Simulation summary

With HSE06, we obtain for a Mn–Si defect pair (Mn(Ga)–Si(Ga)) in wurtzite gallium nitride (charge 0, spin 5/2, about Cs symmetry, nucleus: Mn with 4 N at 2.07 to 2.13 Å, part of the defect and with the most spin) (remark: transition-metal guests' couplings missed their lab check; the orbital term is left out, and may be large) a ⁵⁵Mn Fermi contact parameter of -108 MHz and an A_aniso(⁵⁵Mn) (A∥ = A_iso + 2A_aniso) of -1.06 MHz.